Computed values

compound & space group & functional & binding energy of a hydrogen-like donor [meV] & orbital radius of a hydrogen-like donor [Å] & static permittivity that screens a point charge \\
\hline
BaP3 & C2/m & r2SCAN & 37.1 & 13.5 & 14.4 \\
Hf$_{2}$(CN$_{2}$)N$_{2}$ & P-3m1 & r2SCAN & 60.2 & 6.8 & 17.3 \\